{"formula": "amorphous Si20Ge19As15Te46", "xc": "r²SCAN", "remark": "a learned potential made the glass", "static dielectric constant": 19.618}